compound & space group & case & functional & workfunction [eV] \\
\hline
(010)-oriented orthorhombic CoTi$_{5}$ surface & Cmcm & spin polarization neglected & r2SCAN & 4.00 \\
(01$\bar{1}$)-oriented triclinic GaFe$_{4}$Mn surface & P$\bar{1}$ & - & r2SCAN & 4.20 \\
(10$\bar{1}$)-oriented monoclinic W$_{3}$CaO$_{9}$ surface & P2$_{1}$/m & - & r2SCAN & 3.26 \\
(110)-oriented tetragonal Ni$_{3}$Ti$_{7}$ surface & P4/mmm & spin polarization neglected & r2SCAN & 3.95 \\
TaW3 & Immm & (114) surface & r2SCAN & 4.38 \\
La5Ag3 & I4/mcm & (310) surface & r2SCAN & 2.96 \\
(131)-oriented monoclinic Ta$_{2}$ZrC$_{2}$ surface & C2/c & - & r2SCAN & 3.71 \\
KCuSe2 & Pmmm & (010) surface & r²SCAN+rVV10 & 1.98 \\
(21$\bar{3}$0)-oriented hexagonal TlSr$_{3}$N surface & P6$_{3}$/mmc & - & r²SCAN+rVV10 & 2.83 \\
(100)-oriented orthorhombic Cd$_{4}$Ho surface & Imma & - & r2SCAN & 3.90 \\
(20$\bar{2}$1)-oriented hexagonal Mn$_{6}$Si$_{2}$B surface & P$\bar{6}$2m & - & r2SCAN & 4.13 \\
(331)-oriented cubic Al$_{2}$PtLi surface & Fm$\bar{3}$m & - & PBEsol & 3.77 \\